First-principles data

formula; space group; case; functional; remark; result
m-HfO₂(001)/a-SiO₂ heterostructure; -; "O atom (bonded to 1 Si at 1.57 Å and 1 Hf at 1.95 Å with an angle of 165°; 2.6 Å from the defect's centre; 0.7 Å into the amorphous SiO2 from the interface) at an O vacancy (charge -2; 1.8 Å into the monoclinic HfO2 from the interface) in a stack"; r2SCAN ΔSCF on HSE06 geometries; "atoms' shifts narrowly missed their lab check; one small model of the interface; includes this model's interface dipole"; core-level O 1s binding-energy shift (relative to the mean line inside the monoclinic HfO2 without the defect) -0.65 eV
amorphous InGaZnO₄; -; "O atom (neighbours In at 2.10 Å (which has 5 O), In at 2.13 Å (5 O), In at 2.18 Å (6 O); 2.51 Å from the defect) at interstitial H (charge -1; as H on metal; nearest metals Zn at 1.7 Å, Zn at 1.7 Å, Ga at 2.2 Å, In at 2.8 Å and In at 3.0 Å)"; LAK ΔSCF on r2SCAN geometries; "not checked against measurements; a learned potential made the glass; usually not the lowest form at this charge; without the cell's charged background, about 0.2 eV higher per unit of positive charge"; core-level O 1s binding-energy shift (relative to its element's mean in the defect-free film) -1.22 eV
amorphous indium gallium zinc oxide with an atomic ratio of In:Ga:Zn = 10:1:1; -; "O atom (neighbours Zn at 1.99 Å (which has 4 O), In at 2.17 Å (5 O), In at 2.28 Å (6 O), In at 2.38 Å (6 O); 2.6 Å from the defect) at an O vacancy (charge +2; the missing O was bonded to 3 In; nearest metals In at 2.4 Å, In at 2.6 Å, In at 2.9 Å, In at 2.9 Å and Zn at 3.2 Å)"; r2SCAN ΔSCF; "not checked against measurements; a learned potential made the glass; without the cell's charged background, about 0.2 eV higher per unit of positive charge"; core-level O 1s binding-energy shift (relative to its element's mean in the defect-free film) 0.45 eV
(110)Si/SiO₂ structure; -; "O atom (bonded to 2 Si at 1.64 to 1.67 Å with an angle of 120°; 1.5 Å from the defect's centre; 0.2 Å into the Si from the interface) at a Si vacancy (charge -1; spin moment 1 μB; 1.0 Å into the Si from the interface) in a stack"; r2SCAN ΔSCF on HSE06 geometries; "atoms' shifts narrowly missed their lab check; one small model of the interface; the mean of any spin-split line"; core-level O 1s binding-energy shift (relative to the same atom without the defect) -0.33 eV
pristine (-111) facet of m-ZrO₂; -; "O atom (in C5HF6O2; bonded to C, and to Zr of the surface; one of 2 alike) of reacted hexafluoroacetylacetone (enol) (split into C5HF6O2 (on Zr) and H (on O)), coverage 0.75 per nm²"; PBEsol ΔSCF on r2SCAN+rVV10 geometries; "not checked against measurements; other products may be lower"; core-level O 1s binding-energy shift (relative to O bonded to C in gaseous Hhfac) -1.50 eV
amorphous indium gallium zinc oxide with an atomic ratio of In:Ga:Zn = 1:2:1; -; "O atom (neighbours Zn at 1.98 Å (which has 5 O), Ga at 2.01 Å (5 O), In at 2.18 Å (5 O), In at 2.25 Å (5 O); 2.79 Å from the defect) at an O vacancy (charge +2; the missing O was bonded to 3 In; nearest metals In at 2.3 Å, In at 2.5 Å, In at 2.7 Å, Ga at 3.3 Å and Ga at 3.9 Å)"; LAK ΔSCF on r2SCAN geometries; "not checked against measurements; a learned potential made the glass; without the cell's charged background, about 0.2 eV higher per unit of positive charge"; core-level O 1s binding-energy shift (relative to its element's mean in the defect-free film) 0.23 eV
Ge-I; -; O–O defect pair (Oᵢ–Oᵢ), at the measured lattice, charge 0, atom: O with 2 Ge at 1.79 to 1.81 Å, part of the defect; PBEsol ΔSCF on r2SCAN geometries; "such values missed their lab check; one k-point can split like atoms by about 0.3 eV"; core-level O 1s binding-energy shift (relative to interstitial O at charge 0) 0.20 eV
B4 ZnO; -; Mg–Mg defect pair (Mg_Zn–Mg_Zn), charge 0, atom: O with 2 Mg at 1.96 Å and 2 Zn at 1.97 Å, 2.0 Å from the defect; PBEsol ΔSCF on r2SCAN geometries; such values missed their lab check; core-level O 1s binding-energy shift (relative to the perfect crystal) -0.18 eV
amorphous indium gallium zinc oxide with an atomic ratio of In:Ga:Zn = 1:1:4; -; "O atom (of a hydroxyl; neighbours Zn at 2.03 Å (which has 4 O), Zn at 2.05 Å (4 O), Zn at 2.10 Å (4 O); H at 1.003 Å; 1.0 Å from the defect) at interstitial H (charge -1; as a hydroxyl; nearest metals Zn at 2.5 Å, Zn at 2.5 Å, Zn at 2.5 Å, Zn at 2.6 Å and Zn at 3.1 Å)"; HSE06 ΔSCF on r2SCAN geometries; "a learned potential made the glass; metals trap two of the electrons, and in HSE06 such forms are almost never as stable as charge +1; without the cell's charged background, about 0.2 eV higher per unit of positive charge"; core-level O 1s binding-energy shift (relative to its element's mean in the defect-free film) 1.46 eV
a-HfO₂/1L-WS₂ heterostructure; -; "O atom (bonded to 1 H at 0.96 Å and 3 Hf at 2.17 to 2.61 Å; 1.4 Å into the amorphous HfO2 from the interface) in a stack"; r2SCAN ΔSCF on HSE06+D3(BJ) geometries; "atoms' shifts narrowly missed their lab check; one small model of the interface"; core-level O 1s binding-energy shift (relative to the mean line inside the amorphous HfO2) 1.22 eV
HfO₂/SiO₂/Si₀.₇₅Ge₀.₂₅(001) (channel strained to Si); -; "O atom (bonded to 2 Si at 1.63 to 1.67 Å with an angle of 141°; 3.4 Å from the defect's centre; 1.0 Å into the amorphous SiO2 from the Si0.75Ge0.25/SiO2 interface at the channel's upper face) at a Si dangling bond (backed by two Si and one Ge) (charge 0; spin moment 1 μB; 0.5 Å into the Si0.75Ge0.25 from the Si0.75Ge0.25/SiO2 interface at the channel's upper face) in a stack"; HSE06 ΔSCF; "atoms' shifts narrowly missed their lab check; one small model of the interface; the alloy is an ordered stand-in; the mean of any spin-split line"; core-level O 1s binding-energy shift (relative to the same atom without the defect) -0.02 eV
corundum (Al₂O₃); -; Ge–vacancy defect pair (Ge_Al–V_Al), charge -2, atom: O with 2 Al at 1.80 Å and 1 Ge at 1.85 Å, 1.9 Å from the defect; PBEsol ΔSCF on r2SCAN geometries; such values missed their lab check; core-level O 1s binding-energy shift (relative to the perfect crystal) -1.02 eV
amorphous gallium zinc oxide with an atomic Ga:Zn ratio of 2:1; -; "O atom (neighbours Ga at 1.85 Å (which has 4 O), Ga at 1.92 Å (4 O), Ga at 1.96 Å (5 O); 2.21 Å from the defect) at an O vacancy (charge +2; the missing O was bonded to 3 Ga; nearest metals Ga at 2.0 Å, Ga at 2.2 Å, Ga at 2.4 Å, Zn at 3.1 Å and Ga at 3.1 Å)"; LAK ΔSCF on r2SCAN geometries; "not checked against measurements; a learned potential made the glass; without the cell's charged background, about 0.2 eV higher per unit of positive charge"; core-level O 1s binding-energy shift (relative to its element's mean in the defect-free film) 1.10 eV
amorphous indium gallium zinc oxide with an atomic ratio of In:Ga:Zn = 5:1:6; -; "O atom (neighbours Ga at 1.88 Å (which has 4 O), In at 2.11 Å (5 O), In at 2.25 Å (6 O); 3.24 Å from the defect) at an O vacancy holding one H (charge -1; as H on metal; the missing O was bonded to 2 In and 2 Zn; nearest metals Zn at 2.0 Å, Zn at 2.1 Å, In at 2.1 Å, In at 2.3 Å and In at 3.7 Å)"; r2SCAN ΔSCF; "not checked against measurements; a learned potential made the glass; metals trap two of the electrons, and in HSE06 such forms are almost never as stable as charge +1; includes a lasting rearrangement of the glass; without the cell's charged background, about 0.2 eV higher per unit of positive charge"; core-level O 1s binding-energy shift (relative to its element's mean in the defect-free film) -0.05 eV
cubic Sc2O3; Ia-3; F on O's site next to interstitial H, charge 0, atom: O with 4 Sc at 2.03 to 2.18 Å, 4.2 Å from the defect; HSE06 ΔSCF on r2SCAN geometries; such values missed their lab check; core-level O 1s binding-energy shift (relative to the perfect crystal) 0.26 eV
amorphous indium gallium zinc oxide with an atomic ratio of In:Ga:Zn = 2:2:1; -; O atom (neighbours Ga at 1.88 Å (which has 5 O), In at 2.09 Å (5 O), In at 2.23 Å (6 O)), defect-free, quenched sample 1; LAK ΔSCF on r2SCAN geometries; "not checked against measurements; a learned potential made the glass"; core-level O 1s binding-energy shift (relative to its element's mean in the defect-free film) -0.44 eV
amorphous indium gallium zinc oxide with an atomic ratio of In:Ga:Zn = 2:1:1; -; O atom (of those within 4 Å) whose 1s level changes most at an O vacancy (charge 0); HSE06 ΔSCF on r2SCAN geometries; "not checked against measurements; a learned potential made the glass; some sites may ionize in a larger cell; some sites include a lasting rearrangement of the glass"; core-level O 1s binding-energy shift (relative to its element's mean in the defect-free film, mean over the 4 sites where it's bonded to 2 In and 1 Zn) -0.51 eV
a-Al₂O₃/1L-WSe₂ heterostructure; -; "O atom (bonded to 2 H at 0.96 to 1.01 Å and 1 Al at 1.91 Å; 0.9 Å into the amorphous Al2O3 from the interface) in a stack"; HSE06 ΔSCF on HSE06+D3(BJ) geometries; "atoms' shifts narrowly missed their lab check; one small model of the interface"; core-level O 1s binding-energy shift (relative to the mean line inside the amorphous Al2O3) 2.18 eV
beta-Ga₂O₃; -; C–C defect pair (C_O–C_O), charge -2, on the O site with 3 Ga at 1.84 to 1.94 Å, atom: O with 4 Ga at 1.89 to 2.28 Å, 2.8 Å from the defect; r2SCAN ΔSCF; such values missed their lab check; "core-level O 1s binding-energy shift (relative to the same site in the perfect crystal) -1.28 eV; core-level O 1s binding-energy shift (relative to the mean over O's sites in the perfect crystal) -1.18 eV; initial-state part of the O 1s shift (relative to the same site in the perfect crystal) -1.30 eV; final-state (screening) part of the O 1s shift (relative to the same site in the perfect crystal) 0.02 eV"
amorphous indium zinc oxide with an atomic In:Zn ratio of 1:5; -; O atom (neighbours Zn at 1.92 Å (which has 4 O), Zn at 1.98 Å (4 O), Zn at 2.01 Å (4 O), In at 2.25 Å (5 O)), defect-free, quenched sample 1; LAK ΔSCF on r2SCAN geometries; "not checked against measurements; a learned potential made the glass"; core-level O 1s binding-energy shift (relative to its element's mean in the defect-free film) 0.02 eV
amorphous In-Ga-Zn oxide (In:Ga:Zn = 3:1:2); -; O atom (neighbours Zn at 1.94 Å (which has 5 O), In at 2.12 Å (5 O), In at 2.31 Å (6 O), In at 2.33 Å (6 O)), defect-free, quenched sample 1; r2SCAN ΔSCF; "not checked against measurements; a learned potential made the glass"; core-level O 1s binding-energy shift (relative to its element's mean in the defect-free film) 0.21 eV
ordered Hf₀.₅Zr₀.₅O₂; Pc; Ga–H defect pair (Ga_Hf–Hᵢ), polar orthorhombic phase, Hf and Zr in alternate (001) planes, charge -2, atom: O with 1 Ga at 1.97 Å, 2 Zr at 2.16 to 2.58 Å and 1 Hf at 2.28 Å, 2.0 Å from the defect; HSE06 ΔSCF on r2SCAN geometries; such values missed their lab check; "core-level O 1s binding-energy shift (relative to the same site in the perfect crystal) -0.49 eV; core-level O 1s binding-energy shift (relative to the mean over O's sites in the perfect crystal) -0.73 eV"
bixbyite In2O3; Ia-3; Y on In's site, charge 0, on the In site with 6 O at 2.13 to 2.23 Å, atom: O with 3 In at 2.16 to 2.24 Å and 1 Y at 2.20 Å, 2.2 Å from the defect; PBEsol ΔSCF on r2SCAN geometries; such values missed their lab check; core-level O 1s binding-energy shift (relative to the perfect crystal) -0.09 eV
hydroxylated (001) face of anatase-phase TiO₂ bearing 4.7 terminal OH groups per square nanometer; -; "O atom (in C6H15O3Ti; bonded to H and Ti; accepting an H bond from O, donating an H bond to O) of the adsorbed product of the step O-Ti(OiPr)3* + H2O → O-Ti(OH)(OiPr)2* + iPrOH (earlier: Ti(OiPr)4 binds at O-H and loses OiPr as iPrOH), coverage 0.78 per nm²"; r2SCAN ΔSCF on r2SCAN+rVV10 geometries; "not checked against measurements; the real surface's full reconstruction is left out; the product may have lower forms"; "core-level O 1s binding-energy shift (relative to O bonded to 2 H in gaseous H2O) -3.11 eV; initial-state part of the O 1s shift (relative to O bonded to 2 H in gaseous H2O) 0.46 eV; final-state (screening) part of the O 1s shift (relative to O bonded to 2 H in gaseous H2O) -3.57 eV"